A (110)-cut slab of intermetallic Ru3Ir2NiAl2 (about 8 Å thick (on the ordered crystal's own axes)) was studied in r²SCAN, where its density of states within about 0.2 eV of the Fermi level equals 0.986 states/eV per atom.

Within LDA, SnRhIrLaP(100) (P4/nmm, tetragonal) (8.2 Å film) is found to have a work function of 4.17 eV.

Within PET-OMat-S (machine-learned potential), Fe5Co4Ge (C2/m) is found to have a formation energy of -0.10 eV per atom.

Within HSE12, a neutral gallium-on-palladium antisite defect (GaPd) in lanthanum palladium gallium nitride LaPdGaN (P4/nmm, tetragonal) (32-atom cell) is found to have a density of states within about 0.4 eV of the Fermi level of 0.234 states/eV per atom.

intermetallic ZrIr(001) (Cmcm, orthorhombic) (6.5 Å film) was studied in r2SCAN+SOC, where its density of states within about 0.2 eV of the Fermi level equals 0.638 states/eV per atom.

Within WC, the (100) surface of strontium vanadium cobalt phosphide SrVCoP2 (I-4m2, tetragonal) (7.6 Å film) is found to have a magnetic moment of 0.13 μB per atom.

Within HSEsol, the (110) surface of titanium tantalum niobium carbide TiTa2NbC4 (P4mm, tetragonal) (4.4 Å film) (remark: doubtful) is found to have a work function of 3.39 eV.

A 2D form of Sc2SbAsSTe5 was studied in HSE06 (remark: doubtful: it includes the strain energy of another functional's geometry), where its energy of mixing from Sc2Sb2STe5 and Sc2As2STe5 as such sheets equals 7.193 meV/atom.